When the transition state for diffusion of H into the TiN(100) surface (the most weakly bound atom of an adsorbed layer of 9.8 H atoms/nm² (7 per cell), with the others left on the surface, between its most stable site up to 2.15 Å deep and that 2.15 to 4.3 Å deep) is calculated with rev-vdW-DF2, the vibrational frequency of H in the fixed host (lower of two modes across the path) is 1356 cm⁻¹ and the vibrational frequency of H in the fixed host (higher of two modes across the path) is 1419 cm⁻¹.